Calculated properties

[optB88-vdW//rev-vdW-DF2] surface reaction HCl_ad → Cl_ad + H_ad on Mo(110) in the presence of 5.3 preadsorbed C per nm², 1.12 nm² surface supercell (remark: the same calculation in rev-vdW-DF2 missed its lab check on clean surfaces' barriers; the layer has a lower arrangement that the search missed; any barrier to entering the layer is left out; the saddle is mainly another motion than the bond's breaking): energy of the transition state relative to the gas-phase reactant = -0.35 eV
[RPBE on rescaled r²SCAN geometries] elemental rhodium (Rh) (Fm-3m, No. 225), freestanding (110) thin film (t = 0.27 nm), number of atomic layers: 2, T: 300 K, transport axis: [1-10] (remark: not checked against measurements): ballistic conductance per width (Fermi level shifted by -0.2 eV) = 6.33 G₀/nm, ballistic conductance per width (Fermi level shifted by -0.1 eV) = 6.47 G₀/nm, ballistic conductance per width (Fermi level shifted by +0.1 eV) = 7.40 G₀/nm, ballistic conductance per width (Fermi level shifted by +0.2 eV) = 7.88 G₀/nm
[r²SCAN-D4//ωB97X-D3(BJ)] the gas-phase dissociative electron attachment e⁻ + Mg(SH)2 → Mg(SH) + SH⁻ (remark: not checked against measurements): thermochemical threshold energy at 0 K = 1.24 eV
[r²SCAN+rVV10] bare platinum(111), MoOF4 adsorbed, 1.07 nm² surface unit cell (remark: its electronic state is in doubt): shortest distance from the molecule's Mo to the surface's Pt = 3.26 Å, net Bader charge of the adsorbed molecule = -0.15 e
[ωB97M-V//r²SCAN+rVV10] HfF4(100), reaction Hf* + 4 F* + 3 HBr(g) → Hf vacancy + HfFBr3(g) + 3 HF(g) at a top Hf atom (originally bonded to 6 F), surface unit cell of 1.52 nm² (remark: r2SCAN+rVV10 missed its lab check on which materials etch): overall reaction energy per atom removed = 4.25 eV
[DFT (PBEsol)] Cl substituting for Al at the coincidence interface of Al3Sc(111) with N-terminated TiN(111), one solute atom per 0.87 nm², matched at 1:4 surface cells, rotated by 0°, TiN strained by -3.4% and -3.4% (remark: the same calculation in r2SCAN missed its lab check; an idealized interface, with no sites tried inside the TiN; the fracture surfaces are metastable; the conductor would break within itself first): Rice-Wang change in the work of separation per solute atom (negative if embrittling) (solute on the Al3Sc fracture surface) = -2.29 eV
[ωB97M-V//ωB97X-D3(BJ)] the gas-phase dissociative ionization e⁻ + AlMe → Al⁺ + CH3 + 2 e⁻ (remark: not checked against measurements): thermochemical threshold energy at 0 K = 8.78 eV
[DFT (r2SCAN)] wurtzite aluminium nitride, point defect O(N), charge -1, atom: N with 4 Al at 1.83 to 1.91 Å, 4.2 Å from the defect: Bader charge of N (ground state) = -2.45 e, change in the Bader charge of N (from the perfect crystal) = -0.05 e